HSE06 run on zircon (ZrSiO4), silicon–oxygen divacancy (remark: v_O–v_Si(+2) can rearrange into a lower defect; the host may rearrange around v_O–v_Si(+2); v_O–v_Si can rearrange into a lower defect; v_Si(0) can rearrange into a lower defect; the host may rearrange around v_Si(0); v_Si can rearrange into a lower defect) finished: association energy (positive = bound) for (V_O–V_Si)⁺² formed from V_O⁺² + V_Si⁰ = 3.14 eV
r²SCAN run on beta-silicon nitride, defect pair of substitutional Al on the Si site and substitutional Al on the Si site finished: (-2/-1) thermodynamic transition level above the valence band edge = 1.08 eV
r2SCAN with HSE06 band edges run on two-layer pseudowollastonite (calcium metasilicate) (C2/c), substitutional N on the O site, 8f (0.11, 0.31, 0.75), growth conditions giving the lowest defect formation energy (remark: further charges may be stable) finished: formation energy in the 0 charge state with the Fermi level at the valence band maximum = 2.44 eV, formation energy in the -1 charge state with the Fermi level at the valence band maximum = 4.71 eV
r2SCAN+rVV10 run on tiemannite (mercuric selenide) finished: E_form = -0.2 eV atom⁻¹; vs lab value: formation enthalpy = -10.35 kcal/mol (298 K)
HSE06 run on RuGa3 (111) (P42/mnm), terminated by 2 Ga, with Ru beneath, from the bulk band edges finished: CBM depth below vacuum = 3.8 eV
r²SCAN run on lutetium tantalate (LuTaO4) (I41/a), (001) surface plane, terminated by 2 O, with LuTa beneath finished: occupied surface-state energy relative to the VBM = 0.30 eV, mean in-plane tensile surface stress = 2.0 N/m
r2SCAN with HSE06 band edges run on Sr3SbBO3 (P63/mmc), O vacancy finished: emission bandwidth at 300 K for electron capture by a center of charge +1 = 0.64 eV
r2SCAN+U run on La4Ni3O8 (I4/mmm), La and Ni on each other's sites, charge: 0 (remark: ends as another defect, in which an exchanged atom lies far from the site that it was given) finished: ΔE for site exchange of a nearby atom pair = 2.68 eV
r²SCAN run on CrB-type NbB (Cmcm), (010) surface, ending in Nb over B finished: WF = 3.9 eV; vs lab value: NbB (Cmcm): work function = 3.58 eV (extrapolated to 0 K from linear high-temperature dependence)
PBE0 run on monoclinic hafnia (P21/c), defect pair of substitutional W on the Hf site and substitutional S on the O site (remark: a level of S_O–W_Hf may be missing) finished: association energy (positive = bound) for (S_O–W_Hf)⁺⁴ formed from S_O⁺² + W_Hf⁺² = -0.68 eV, association energy (positive = bound) for (S_O–W_Hf)⁺² formed from S_O⁰ + W_Hf⁺² = 0.39 eV, association energy (positive = bound) for (S_O–W_Hf)⁺¹ formed from S_O⁰ + W_Hf⁺¹ = 0.42 eV, association energy (positive = bound) for (S_O–W_Hf)⁰ formed from S_O⁰ + W_Hf⁰ = 0.65 eV, association energy (positive = bound) for (S_O–W_Hf)⁻¹ formed from S_O⁰ + W_Hf⁻¹ = 1.07 eV
r2SCAN with HSE06 band edges run on MgZn3Se4 (P-43m), Se vacancy finished: ZPL (e⁻ capture at q = +1) = 1.43 eV, relaxation energy for electron capture in charge state +1 = 1.27 eV, avg. phonon energy (e⁻ capture at q = +1) = 13 meV, lower bound on the Huang–Rhys factor S for electron capture in charge state +1 = 98.3, classical activation energy for non-radiative electron capture by a centre of charge +1 = 0.00 eV
r²SCAN run on Ce0.75La0.25Fe2P2 (I4/mmm), random alloy finished: E_form = -0.9 eV atom⁻¹
HSE06 run on V2Se9 (C2/c), (010) surface, ending in 3 Se over 2 Se, from the bulk band edges finished: CBM depth below vacuum = 4.0 eV
r²SCAN run on Sc5Al (110) (Cmmm), terminated by half a plane of Sc, with Sc and Sc beneath finished: mean in-plane tensile surface stress = 1.8 N/m
r²SCAN run on α-Al2O3 (R-3c), Ga on Al's site next to interstitial O (remark: the host may rearrange around Ga_Al–O_i(+2)) finished: (+1/+2) thermodynamic transition level above the valence band edge = -0.34 eV
r²SCAN run on CaAu2 (Imma), (101) surface, ending in 2 Au over Ca finished: mean in-plane tensile surface stress = 1.0 N/m
r²SCAN run on ScGe3 (131) (Cmcm), terminated by 2 Ge, with Ge beneath finished: E_surf = 1.0 J/m²
r²SCAN run on β-niobium oxynitride (001), N-terminated, with O beneath finished: Δz of surface N (positive away from the slab center) = -0.06 angstrom
r²SCAN run on CaCuCrS3 (100) (P21/m), Cu-terminated, with S beneath finished: mean in-plane tensile surface stress = 0.7 N/m
r²SCAN run on GdCu4In (100) (F-43m), terminated by 2 Cu, with In beneath finished: WF = 4.2 eV
r2SCAN+rVV10 with HSE06 band edges run on BaYCuSe3 (Cmcm), Cu vacancy, defect formation energy minimized over growth conditions finished: formation energy (EF = Eg/2) = -0.12 eV
r2SCAN with HSE06 band edges run on Al4SiC4 (P63mc), C self-interstitial (remark: further charges may be stable) finished: (+1/+4) thermodynamic transition level above the valence band edge = 0.45 eV, (+1/+4) thermodynamic transition level below the conduction band edge = 1.49 eV, (0/+1) thermodynamic transition level above the valence band edge = 1.11 eV, (0/+1) thermodynamic transition level below the conduction band edge = 0.83 eV, (-2/0) thermodynamic transition level above the valence band edge = 1.30 eV, (-2/0) thermodynamic transition level below the conduction band edge = 0.64 eV
r2SCAN+rVV10 run on HgBeTe2 (101) (I-42d), terminated by half a plane of Hg, with Te beneath, from the bulk band edges finished: VBM depth below vacuum = 5.3 eV
r²SCAN run on spinel CuZr2S4 (111), Cu-terminated, with 4 S beneath finished: WF = 5.3 eV